Simulation summary

[DFT-HSE06] Hg2Cd5Se7 (P1): theoretical largest gap near E_F = 0.994 eV, theoretical energy of the lowest unoccupied state relative to the highest occupied state = 0.994 eV
[DFT-HSE06] rock-salt gallium mononitride (Fm-3m), boron incorporated on the gallium sublattice, 1 in 27: theoretical largest gap near E_F = 2.053 eV, theoretical energy of the lowest unoccupied state relative to the highest occupied state = 2.053 eV; vs lab value: undoped GaN (wurtzite, P63mc): band gap = 3.44 eV (300 K)
[HISS] kesterite copper zinc tin selenide (remark: doubtful): theoretical largest gap near E_F = 1.413 eV; vs lab value: band gap = 1.05 eV (kesterite, direct, at zone centre, diffuse reflectance and transmission)
[SCAN0] ZnCd3Te4 (Pm), neutral cadmium antisite on the zinc site, 32-atom cell: theoretical largest gap near E_F = 2.495 eV, theoretical energy of the lowest unoccupied state relative to the highest occupied state = 2.495 eV